| Compound | Space group | System | Functional | Remark | Defect formation energy [eV] |
|---|---|---|---|---|---|
| trigonal RbNaHgF6 | No. 149 | V_F[0] center, vs. pure elements, 27 atoms/cell | LDA | doubtful: it includes the strain energy of another functional's geometry | 0.84 |
| tetragonal NbPt6Sn | No. 123 | Pt_Nb[0] center, vs. pure elements, 32 atoms/cell | PET-MAD-S 1.6 (machine-learned potential) | - | 2.16 |
| tetragonal CaLaCo4P4 | No. 123 | La_Co[0] center, vs. pure elements, 40 atoms/cell | r2SCAN+rVV10 | doubtful: it includes the strain energy of another functional's geometry | 3.63 |
| ordered InSe0.75S0.25 | - | V_In[0] center (site 8 of 8) in a sheet, vs. pure elements, 32 atoms/cell | PBEsol | doubtful: the cells may differ in a second way, such as a distortion that only some of them made, so their differences needn't come from the stated change | 2.42 |
| tetragonal Ti2Nb2CN3 | No. 123 | N_C[0] center, vs. pure elements, 32 atoms/cell | r2SCAN | - | -1.29 |
| monoclinic Mg2Zn4Se3Te3 | No. 8 | V_Se[0] center (site 2 of 3), vs. pure elements, 36 atoms/cell | HSE06 | - | 3.82 |
| monoclinic Sr2Nb2O7 | No. 12 | V_Nb[0] center, vs. pure elements, 33 atoms/cell | PBEsol | doubtful: the cell isn't fully relaxed | 13.52 |
| SnGe5Te6 | Pm | neutral Te interstitial, 24-atom cell, from the pure elements | PBEsol | - | 2.31 |
| hexagonal Nb4ZnAlC2 | No. 187 | Zn_C[0] center, vs. pure elements, 32 atoms/cell | r2SCAN | - | 5.52 |
| triclinic Pb4AsI5 | No. 2 | V_Pb[0] center (next to 1 As and 5 I), vs. pure elements, 30 atoms/cell | LDA | doubtful: it includes the strain energy of another functional's geometry | 2.43 |
| tetragonal SrTiPt2Al | No. 119 | V_Al[0] center, vs. pure elements, 25 atoms/cell | r2SCAN+D3(BJ) | - | 2.48 |
| trigonal Pb2Bi2S3Po2 | No. 164 | H_i[0] center, vs. pure elements, 36 atoms/cell | vdW-DF-C09 | doubtful: it includes the strain energy of another functional's geometry | 1.77 |